DFT results

LAK run on Co1 Ni3 Pt2 (P3m1) finished: calculated band gap Eg = 0.00 eV
DFT (r2SCAN) run on Cu3Au-type NbIr3 finished: electron-phonon coupling parameter = 0.226, electronic mean free path ℓ at room temperature = 20.07 nm
DFT (PBEsol) run on Hg1 Mg2 O3 (Pmmm) finished: softest optical mode frequency at q = 0 (negative if unstable) = -47.05 cm-1
r2SCAN+D3(BJ) run on As1 P1 Sc2 Se8 (C2) finished: softest optical mode frequency at q = 0 (negative if unstable) = 45.09 cm-1
DFT (r2SCAN) run on zinc-blende ZnO, uniaxial [001] strain of +1.2% finished: energy relative to the unstrained structure = 0.308 meV per atom, σ_uniaxial (tensile > 0) = 0.715 GPa
HSE12s run on LaRu2P2 (Fmmm) finished: mean density of states in a window of roughly ±0.4 eV centred on EF = 0.376 states/eV per atom, ω_max(Γ) of the simulation cell = 416.1 cm-1
DFT (PBEsol) run on F3 Li3 Mo1 O3 (R3), (0001) biaxial strain, ε = -2% finished: energy relative to the unstrained structure = 3.736 meV per atom, average in-plane stress (σxx + σyy)/2 (tensile > 0) = -3.033 GPa
SG4 run on In3 O4 V1 (Imm2) finished: atomic volume = 17.7 Å³/atom